DFT results

FeMg3B8 (Cmmm, no. 65) by PBE → D(E) averaged from about 0.4 eV below to about 0.4 eV above EF 0.311 states/eV per atom, near-EF spin polarization -3.95 %, maximum local spin moment 1.481 μB
MoW2Si6 (Fmmm, no. 69), neutral molybdenum on the silicon site (Mo_Si) (next to 1 Mo, 5 Si and 4 W), 27 atoms/cell by PBEsol → D(E) averaged from about 0.4 eV below to about 0.4 eV above EF 0.301 states/eV per atom
Ru5GeSi4 (R-3m, no. 166), aluminum at the silicon position (Al_Si) (8-fold site), dopant: Al, 8.33% by PBEsol → D(E) averaged from about 0.4 eV below to about 0.4 eV above EF 0.172 states/eV per atom
Ga3PAsSb (P3m1) by PBEsol → D(E) averaged from about 0.4 eV below to about 0.4 eV above EF 0.052 states/eV per atom
Cu5Mg3 (C222, no. 21), neutral vacancy on the magnesium sublattice (V_Mg) (next to 8 Cu and 4 Mg), 32 atoms/cell by revPBE+D3(BJ) → D(E) averaged from about 0.4 eV below to about 0.4 eV above EF 0.301 states/eV per atom
W3Ag (P2/m), neutral Ag-on-W antisite (site 2 of 2), 24-atom cell by PBEsol → D(E) averaged from about 0.4 eV below to about 0.4 eV above EF 0.632 states/eV per atom
PbCa (P4/mmm, no. 123) by PBEsol → D(E) averaged from about 0.4 eV below to about 0.4 eV above EF 0.449 states/eV per atom, unscreened plasma energy averaged over polarisation directions 6.252 eV, Drude ħω_p (ab-plane component) 7.237 eV, free-carrier plasma energy in the c direction 3.536 eV, direction-averaged ρλ 14.15 10⁻¹⁶ Ω m², product of resistivity and electron mean free path in the ab plane 11.07 10⁻¹⁶ Ω m²
NbO (Pm-3m), neutral H interstitial, 24-atom cell by PBE → D(E) averaged from about 0.4 eV below to about 0.4 eV above EF 0.381 states/eV per atom
TaVCN (Cm) by PBE → D(E) averaged from about 0.4 eV below to about 0.4 eV above EF 0.619 states/eV per atom, energy of mixing ΔE_mix (reference states: TaVN2 and TaVC2, both in space group Pmm2) -15.40 meV/atom
Cr3VTe6 (R-3, no. 148) by PBE → D(E) averaged from about 0.4 eV below to about 0.4 eV above EF 0.400 states/eV per atom, near-EF spin polarization 58.10 %, maximum local spin moment 3.091 μB
NbTaAsP (Imm2, no. 44) by optB88-vdW → D(E) averaged from about 0.4 eV below to about 0.4 eV above EF 0.222 states/eV per atom
Cu5Ni5Ce2 (Amm2, no. 38) by PBE (remark: doubtful) → D(E) averaged from about 0.4 eV below to about 0.4 eV above EF 1.351 states/eV per atom, near-EF spin polarization 13.94 %
Mo3WN4 (P-6m2, no. 187) by r2SCAN → D(E) averaged from about 0.4 eV below to about 0.4 eV above EF 0.382 states/eV per atom
Ga3AlN3As (P3m1) by PBE → D(E) averaged from about 0.4 eV below to about 0.4 eV above EF 0.127 states/eV per atom
IrRu3O8 (P2/m, no. 10) by PBEsol → D(E) averaged from about 0.4 eV below to about 0.4 eV above EF 0.591 states/eV per atom
Hf2ZrCN2 (P3m1) by PBE → D(E) averaged from about 0.4 eV below to about 0.4 eV above EF 0.288 states/eV per atom
HfZr4N5 (I4/m), O substituting for N (next to 2 Hf and 4 Zr), 1 in 20 by PW91 → D(E) averaged from about 0.4 eV below to about 0.4 eV above EF 0.334 states/eV per atom
ZrTiS2Se2 (P-3m1, no. 164), neutral vacancy on the selenium sublattice (V_Se), 24 atoms/cell by r²SCAN+rVV10 → D(E) averaged from about 0.4 eV below to about 0.4 eV above EF 0.486 states/eV per atom
Pt2SSe3 (Pm, no. 6), antimony at the platinum position (Sb_Pt) (next to 2 S and 4 Se), dopant: Sb, 25% by r²SCAN+rVV10 → D(E) averaged from about 0.4 eV below to about 0.4 eV above EF 0.346 states/eV per atom
Fe2RuCo3Ni6 (Cm) by WC → D(E) averaged from about 0.4 eV below to about 0.4 eV above EF 1.413 states/eV per atom, near-EF spin polarization -29.20 %, maximum local spin moment 1.923 μB
Sn4Pt (Ccce, no. 68), palladium at the platinum position (Pd_Pt), dopant: Pd, 25% by PBEsol → D(E) averaged from about 0.4 eV below to about 0.4 eV above EF 0.391 states/eV per atom
NbTa2C3 (Immm, no. 71) by PBEsol → D(E) averaged from about 0.4 eV below to about 0.4 eV above EF 0.324 states/eV per atom, unscreened plasma energy averaged over polarisation directions 7.453 eV, direction-averaged ρλ 7.875 10⁻¹⁶ Ω m², energy of mixing ΔE_mix (reference states: TaC and NbC, both in space group Fm-3m) -4.287 meV/atom
MoTiS4 (P-6m2, no. 187) by SCAN (remark: doubtful) → D(E) averaged from about 0.4 eV below to about 0.4 eV above EF 0.173 states/eV per atom
GeSi2C2Sn (P3m1, no. 156), neutral vacancy on the germanium sublattice (V_Ge), 24 atoms/cell by PBE+D3(BJ) → D(E) averaged from about 0.4 eV below to about 0.4 eV above EF 0.191 states/eV per atom
rock salt LuSe by PBEsol+D3(BJ) → D(E) averaged from about 0.4 eV below to about 0.4 eV above EF 0.458 states/eV per atom
Pb4C3Ge (P-4m2, no. 115), neutral carbon on the lead site (C_Pb) (next to 2 C), 32 atoms/cell by PBEsol → D(E) averaged from about 0.4 eV below to about 0.4 eV above EF 0.213 states/eV per atom
Bi2AgLiO6 (R3, no. 146) by PBEsol+D3(BJ) → D(E) averaged from about 0.4 eV below to about 0.4 eV above EF 0.420 states/eV per atom
famatinite-type Cu3AsSe4, germanium at the arsenic position (Ge_As), site fraction 1/4 by r2SCAN → D(E) averaged from about 0.4 eV below to about 0.4 eV above EF 0.343 states/eV per atom
WTaS2Se2 (P-6m2, no. 187), scandium at the tantalum position (Sc_Ta), site fraction 1/4 by PBE+D3(BJ) → D(E) averaged from about 0.4 eV below to about 0.4 eV above EF 0.292 states/eV per atom
In2PSb (R3m, no. 160) by PBE → D(E) averaged from about 0.4 eV below to about 0.4 eV above EF 0.085 states/eV per atom
ThCr2Si2-type Zn2BaP2, neutral vacancy on the zinc sublattice (V_Zn), 25 atoms/cell by PBEsol (remark: doubtful) → D(E) averaged from about 0.4 eV below to about 0.4 eV above EF 0.293 states/eV per atom
Al6CuPt2 (P-3m1, no. 164), neutral platinum on the aluminum site (Pt_Al) (next to 6 Al, 3 Cu and 1 Pt), 36 atoms/cell by SCAN → D(E) averaged from about 0.4 eV below to about 0.4 eV above EF 0.345 states/eV per atom